DFT results

r²SCAN predicts that Bi2GeO5 [Pnma] has a b-axis hole effective mass of 0.57 m_e and an a-axis hole effective mass of 2.3 m_e.

HSE gives Ni5SnS2 [I4/mmm, No. 139] a maximum absolute local magnetic moment on Ni (atomic-sphere integration) of 0.77 μB and a maximum absolute local magnetic moment on S (atomic-sphere integration) of 0.11 μB.

r2SCAN+rVV10 predicts that RbTlSe [P21/m] has an average Rb Bader charge of 0.78 e, an average Tl Bader charge of 0.32 e and an average Se Bader charge of -1.10 e.

r²SCAN predicts that the 119Sn Mössbauer spectrum of Y3PdPt2Sn3 [P-62m] has a δIS (Sn, rel. to CaSnO3 or SnO2) of 1.67 mm/s, a nuclear quadrupole splitting of Sn of -0.73 mm/s, an EFG Vzz (Sn) of 8.82 ×10²¹ V/m² and a η of the EFG at Sn of 0.08.

r²SCAN gives Ba4YCuW2O12 [P4/mmm, No. 123] an EFG Vzz (Ba) of -1.51 ×10²¹ V/m², a η of the EFG at Ba of 0.03, a Ba quadrupolar coupling constant CQ (absolute value) of 8.60 MHz, a max. NQR freq. (Ba) of 4.30 MHz, an EFG Vzz (Y) of 0.98 ×10²¹ V/m² and a η of the EFG at Y of 0.00.

r2SCAN+rVV10 gives ordered K0.5Li0.5Se [I-42d, No. 122] a mean atoms-in-molecules (AIM) basin volume for K of 23.8 Å³, a mean atoms-in-molecules (AIM) basin volume for Li of 3.7 Å³ and a mean atoms-in-molecules (AIM) basin volume for Se of 42.3 Å³.

r2SCAN+U gives CrReO4 [C2/m, No. 12] a worst-axis resistivity scaling figure of merit ρ0 × λ of 321 ×10⁻¹⁶ Ω m².

r2SCAN+rVV10 gives C13H10Br2N2O [C2/c] a N 2p orbital occupancy per atom of 3.8, a VBM-referenced center of mass of the occupied N 2p partial DOS of -5.91 eV, a Br 4p orbital occupancy per atom of 5.0 and a VBM-referenced center of mass of the occupied Br 4p partial DOS of -2.44 eV.

r²SCAN gives Ta4GaC3 [P63/mmc] an average imaginary part of the interband relative permittivity (800–2500 nm) of 21.

r2SCAN+rVV10 predicts that Ba2ZrSeS3 [Immm, No. 71] has a stiffness matrix element C11 of 123 GPa, a stiffness matrix element C12 of 21.0 GPa, a stiffness matrix element C13 of 37.3 GPa, a stiffness matrix element C22 of 121 GPa, a stiffness matrix element C23 of 27.7 GPa and a stiffness matrix element C33 of 118 GPa.

r²SCAN predicts that SrAu2Si2 [I4/mmm, No. 139] has a hyperbolic bandwidth of 0.00 eV and an average imaginary part of the interband relative permittivity (800–2500 nm) of 23.

r²SCAN gives AcIr3Ge2 [P6/mmm] a reflection dip wavelength λ_dip of 420 nm and a reflectance at the dip of 37 %.

HSE predicts that C10H13BrN2O4 [P21, No. 4] has a theoretical smallest direct gap of 3.12 eV and a theoretical band gap with SOC of 3.04 eV.

r2SCAN+rVV10 gives USCl9 [P212121, No. 19] a U 6d orbital occupancy per atom of 2.5, a U 5f orbital occupancy per atom of 2.7, a VBM-referenced center of mass of the occupied U 5f partial DOS of -1.28 eV, a S 3p orbital occupancy per atom of 2.6, a VBM-referenced center of mass of the occupied S 3p partial DOS of -7.06 eV and a Cl 3p orbital occupancy per atom of 5.1.

r²SCAN gives CaLaSn [I4/mmm] a solar energy absorption of an opaque layer of 53 %, a VLT (10 nm film) of 30 %, a hyperbolic bandwidth of 0.00 eV and an average imaginary part of the interband relative permittivity (800–2500 nm) of 17.

r2SCAN+U gives Sr3CoFe2O9 [C2/m] an average Sr Bader charge of 1.64 e, an average Co Bader charge of 1.75 e, an average Fe Bader charge of 1.96 e and an average O Bader charge of -1.18 e.